{"compound": "Ag2SiAs2", "space_group": "I-42d", "method": "r²SCAN+D3(BJ)-ATM", "remark": "doubtful: it includes the strain energy of another functional's geometry", "formation enthalpy [eV per atom]": -0.01}